r2SCAN+rVV10 gives SiCl4 adsorbed on bare monoclinic ZrO2(-111) (coverage 0.75 per nm², intact) (remark: at best metastable, as a reacted form is lower in r2SCAN+rVV10) a q_ads (Bader, net) of 0.04 e and an adsorbate-induced shift of the vacuum level of 0.90 eV.
HSE06 on r2SCAN geometries gives an O atom (bonded to 1 In, 1 Ga and 1 Zn; 3.13 Å from the defect) at an O vacancy (charge +2; the missing O was bonded to 1 In and 2 Ga; nearest metals Ga at 2.2 Å, In at 2.5 Å, Ga at 2.7 Å, Ga at 3.2 Å and In at 3.7 Å) in amorphous InGaZnO4 cooled from the melt at 3 K/ps (remark: such values missed their lab check; a learned potential made the glass; includes a lasting rearrangement of the glass) a ¹⁷O QCC (C_Q) of 6.38 MHz.
TASK on r2SCAN geometries predicts that SiC (polytype 3C, space group F-43m, dopant B, Si-site dopant occupancy 3.12%, concentration 1.5×10²¹ cm⁻³) (non-SOC calculation, ordered array of neutral impurities, host at its undoped r2SCAN lattice constants) (remark: the same calculation in HSE06 missed its lab check) has a calculated change in E_g with doping (host-like valence edge to host-like conduction edge) of -0.022 eV.
rev-vdW-DF2 gives the iridium (211) surface with adsorbed SiH (surface cell area 1.09 nm²) a work function of the adsorbate-covered surface at 7.3 per nm² of 4.60 eV, an adsorbate Bader charge, averaged over the adlayer, at 7.3 adsorbates/nm² of 0.96 e, a work function of the adsorbate-covered surface at 9.1 per nm² of 4.44 eV, an adsorbate Bader charge, averaged over the adlayer, at 9.1 adsorbates/nm² of 0.95 e, a work function of the adsorbate-covered surface at 11.0 per nm² of 4.27 eV and an adsorbate Bader charge, averaged over the adlayer, at 11.0 adsorbates/nm² of 0.93 e.
rev-vdW-DF2 predicts that the band of the Si-C stretch of CH2 bonded to C and Si (mixed with the skeletal bend at Si bonded to C, two Cl and O; one mode per cell) at the reacting site after the step O-H* + Si(nPr)Cl3 → O-Si(nPr)Cl2* + HCl on a-SiO2 (4.1 OH/nm²) (cell area 1.5 nm²) (remark: such values missed their lab check in r2SCAN+rVV10; one small patch, and a learned potential made the glass; the product may have lower forms) has a harmonic vibrational wavenumber ν̃ of 764 1/cm.
r²SCAN predicts that an O atom (neighbours Ga at 1.93 Å (which has 4 O), Zn at 1.98 Å (4 O), Zn at 1.99 Å (5 O), In at 2.17 Å (6 O); 2.52 Å from the defect) at an O vacancy (charge 0; the missing O was bonded to 1 In, 1 Ga and 2 Zn; nearest metals Zn at 1.5 Å, Ga at 1.7 Å, In at 1.9 Å, Zn at 2.6 Å and Zn at 3.6 Å) in amorphous In-Ga-Zn oxide (In:Ga:Zn = 2:1:2) (remark: such values missed their lab check; a learned potential made the glass) has a ¹⁷O QCC (C_Q) of -0.67 MHz and a quadrupole asymmetry parameter η of 0.67.
ωB97M-V//ωB97X-D3(BJ) gives AsH3 loss from the weakly bound gas-phase complex MoO2Cl2(AsH3)⁻ to give MoO2Cl2⁻ (remark: not checked against measurements) a ΔE_diss(0 K) of 0.14 eV.
HSE06-D3//r2SCAN+rVV10 gives CF3COOH on amorphous Si3N4 (4.3 NH2 and 4.3 NH per nm²) (coverage 0.86 per nm², reacted: split into C2O2F3 (on Si) and H (on N), 1 O-H bond opened) (remark: not checked against measurements; one small patch, and a learned potential made the glass; the surface is metastable, as it has a lower form; other products may be lower) a ΔE_ads, reactive, from the gas phase (exothermic < 0) of -2.43 eV.
r2SCAN-D4//ωB97X-D3(BJ) gives gaseous MgHCl (name: chlorohydridomagnesium) (remark: not checked against measurements) a first vertical ionization energy of 10.55 eV, an adiabatic IE of 10.26 eV, an adiabatic electron affinity (AEA) of 0.66 eV and a vertical photodetachment energy of the anion of 1.28 eV.
r2SCAN+rVV10 gives the reaction MoO2Cl2 → MoO2Cl* + Cl* at a full inhibitor layer of pyridine (bound by pyridine → C5H4N* + ½ H2; 4.7 per nm²) on clean copper (111) surface (1.48 nm² supercell) (remark: not checked against measurements; the inhibitors move aside, over an unknown barrier) an energy of the transition state with respect to the separated reactants of 0.39 eV, a ΔE_TS = E_TS(with inhibitor) − E_TS(without inhibitor), best site on each surface of 1.75 eV and a ΔE, separated reactants → adsorbed products of -0.70 eV.
r2SCAN+rVV10 gives one Pb atom on a free-standing 1H-MoS2 monolayer with a top-bottom S vacancy pair at the closest possible separation (where the adatom comes to rest) (remark: this method missed its lab check) a vertical distance from the sheet midplane of 2.53 Å.
PBE0-D3(BJ) on r2SCAN+rVV10 geometries predicts that the reaction Ti-O + H2 → Ti-H + H-O of one molecule with one Ti-O bond in amorphous TiO2 (at one 2.22 Å bond picked as typical, with the attacked Ti bonded to 6 O, and the leaving O to 4 Ti at angles of 101°, 109° and 141° to the bond) (remark: a learned potential made the glass) has a calculated Γ-point band gap of the cell before the molecule is introduced of 4.97 eV and a calculated E_g (supercell, Γ, pre-reaction complex) of 4.95 eV.